DFT results

Compound & Space group & System & Theory & Remark & E_surf [J/m²] \\
\hline
cubic SrMoO3 & Pm-3m & (221) surface & r²SCAN & - & 1.5 \\
MgCd2ZnTe4 & P-4m2 & (001) surface & r²SCAN & - & 0.3 \\
NaCu2SbS4 & I-4, #82 & (112) slab & r2SCAN+rVV10 & may be polar & 0.5 \\
Ni4B3 & P2_1/c, #14 & (100) slab, ISPIN = 1 & r²SCAN & - & 2.1 \\
Be2(BO3)F & Pbca, #61 & (010) slab & r²SCAN & - & 0.8 \\
SrTaO3 & I4/mcm, #140 & (310) slab & r²SCAN & perhaps lowered by a distortion & 1.2 \\
K3PdH3 & P4_2/mnm, #136 & (101) slab & r²SCAN & - & 0.2 \\
Gd2CuO4 & I4/mmm, #139 & (105) slab & r2SCAN+U+rVV10 & may be polar & 1.4 \\
MnFe2Sn3 & Cmmm, #65 & (010) slab & r²SCAN & - & 1.0 \\
D019 WIr3 & - & (10-10) slab & r²SCAN & - & 3.1 \\
Ca4ZnO5 & R-3m, #166 & (10-17) slab & r²SCAN & - & 0.8 \\
MgVOsIr & F-43m, #216 & (110) slab & r²SCAN & - & 2.6 \\